Formula & Space group & Case & Functional & Remark & Result \\
\hline
LaScAl2O6 & P4/mmm & +2.25% shear strain between [100] and [001] & B3LYP & - & calculated band gap 3.73 eV \\
RbPbBi & P63mc & - & r2SCAN & doubtful & mean electron mass 0.23 electron masses \\
YAg2Al2 & I4/mmm & - & HSE06 & - & calculated band gap 0.00 eV \\
C8H6O4S2W & P-1 & at 1 GPa & HSE06+D3 & - & calculated smallest direct gap 2.493 eV; hole mass (harmonic mean over directions) 3.236 m_e \\